Simulation summary

Compound & Symmetry & Case & Theory & Result \\
\hline
tetragonal Au3FeAs & I4/mmm & - & r2SCAN+rVV10 & mean atomic volume 17.1 Å3/atom \\
triclinic Ti2P4TeSe11 & P1 & - & r2SCANh & calculated band-gap energy (incl. SOC) 1.77 eV; ρ 3.99 g/cm³; decomposition energy ΔEd (compound minus competing phases) 16 meV per atom \\
(110) tetragonal ZnPd4Co4 surface & I4/mmm & - & DFT (r2SCAN) & specific surface energy 1.63 J/m^2 \\
YPd15Sn4 & P4/mmm & (115) surface & DFT (r2SCAN) & specific surface energy 1.31 J/m^2 \\
(310) tetragonal MgLi14F16 surface & I4/mmm & - & DFT (r2SCAN) & specific surface energy 0.65 J/m^2 \\
SiF4 & I-43m & (110) surface & r2SCAN+D4 & E_vac − E_VBM 11.04 eV \\
rutile NbO2 & P42/mnm & (101) surface & DFT (r2SCAN) & electron work function 3.91 eV \\
triclinic Ga3CsTe8Cl12 & P1 & start: HSE06 & GW (G0W0 from HSE06) & calculated energy band gap 2.37 eV \\
La2CuAlO6 & R-3 & - & r2SCAN+U & maximum atomic magnetic moment μ_max 1.02 μB; magnetization 0.00 T; FM stabilisation energy against the most favourable competing order -14 meV per magnetic atom \\
trigonal WTiS4 & P3m1 & NM calculation & r2SCAN+rVV10 & mean atomic volume 18.8 Å3/atom \\
tetragonal SrCu2B2O6 & I-42m & - & r2SCAN+U & magnetic moment per atom 0.00 μB per atom \\
InTaF3 & P1 & - & DFT (r2SCAN) & mean atomic volume 17.7 Å3/atom \\
orthorhombic TiAu2Si & Cmcm & - & DFT (r2SCAN) & mean atomic volume 16.3 Å3/atom \\
MnRuCu3As & Cmcm & - & DFT (r2SCAN) & mean atomic volume 13.6 Å3/atom \\
triclinic AlGa2SbTe6 & P-1 & - & r2SCAN+rVV10 & mean atomic volume 32.8 Å3/atom \\
tetragonal Sr2Sb & I4/mmm & - & r2SCAN+rVV10 & magnetic moment per atom 0.00 μB per atom \\